DFT results

Crystal & Method & Remark & Thermochemical threshold energy at 0 K [eV] \\
\hline
gas-phase dissociative ionization e⁻ + Al(EtCp) → Al⁺ + EtCp + 2 e⁻ & PBE0-D3(BJ)//ωB97X-D3(BJ) & not checked against measurements & 9.97 \\